Simulation summary

With hybrid DFT (HSE06), we obtain for the (100) surface of Ti2Te3 (C2/m) (6.0 Å film) a calculated band gap E_g of 0.44 eV. Calculations on Al₂SiS(110) (I4̄2d, #122) (3.9 Å slab) with HISS yield a calculated band gap E_g of 2.22 eV. With vdW-DF-cx, we obtain for the (100) surface of MnFe3Co2 (Cmmm) (7.9 Å film) a calculated band gap E_g of 0.00 eV. Calculations on the (010) surface of Ag2GeSiS4 (Pmn21) (12.8 Å film) with hybrid DFT (HSE06) yield a calculated band gap E_g of 2.76 eV.